Calculated properties

We ran r2SCAN+rVV10//rev-vdW-DF2 on CH3CH(CH2)CH3(ads) → CH3C(CH2)CH3(ads) + H(ads) on RuAl(110) with mixed Al/Ru termination (remark: not checked against measurements; the slab's lower magnetic state isn't used) and found that its ΔrE for separately adsorbed species is -0.46 eV.
We ran optB88-vdW//rev-vdW-DF2 on the reaction Al(CH3)* → Al* + CH3* on Al-terminated NiAl(100) (remark: this method puts whole depositions too far uphill) and found that its ΔrE for separately adsorbed species is -0.23 eV.
When decomposition of adsorbed CHCCHC to adsorbed CHCCH and adsorbed atomic carbon on the Rh(100) surface is calculated with r2SCAN+rVV10//rev-vdW-DF2 (remark: not checked against measurements), the ΔrE for separately adsorbed species is -0.46 eV.
When the reaction Ir(C2H4)2(Cp)* → Ir(C2H4)2* + (Cp)* on Ir(100) is calculated with r2SCAN+rVV10//rev-vdW-DF2 (remark: this method puts whole depositions too far uphill; a bond is so stretched that an adsorbate may be little more than its pieces), the ΔrE for separately adsorbed species is -4.46 eV.
When the reaction AlMe2* → AlMe* + Me* (further dissociation; following AlMe3 → AlMe2* + Me*; the grafted Al is bonded to two O of the surface) on clean TiO2 anatase (101) (slab model with a 1.16 nm² lateral cell) is calculated with HSE06-D3(BJ)//r2SCAN+rVV10 (remark: not checked against measurements), the reaction energy (negative = exothermic) is 0.47 eV and the reaction energy to the product, at the best site found is 0.11 eV.
We ran optB88-vdW//rev-vdW-DF2 on the reaction SiHI3* → SiHI2* + I* on Co/Si-terminated CoSi2(110) (remark: not checked against measurements) and found that its ΔrE for separately adsorbed species is -1.23 eV.
When the reaction Si-O + H2S → Si-SH + H-O of one molecule with one Si-O bond in organosilicate glass (SiCOH) with CH2 as a quarter of its bridges (modelled as Si32C16O48H32) (mean over 3 typical bonds) is calculated with r2SCAN+rVV10 (remark: this method missed its lab check on reaction energies; the glass is a bond-switching model; at some sites the attacked bond doesn't fully break), the product-state energy with the free molecule plus empty glass as the zero of energy (negative = more stable) is 1.69 eV.
We ran r2SCAN on r2SCAN+rVV10 geometries on the reaction Si-CH3 + H2S → Si-SH + CH4 of one molecule with one Si-CH3 bond in non-crystalline SiC hydrogenated to 42 at.% H (cell formula Si40C44H60) (minimum over the sampled bonds of this type) (remark: the same calculation in r2SCAN+rVV10 missed its lab check on reaction energies; the glass is a bond-switching model) and found that its reaction energy ΔE (from the isolated molecule and bare glass, byproduct released as gas, negative if favorable) is -0.92 eV.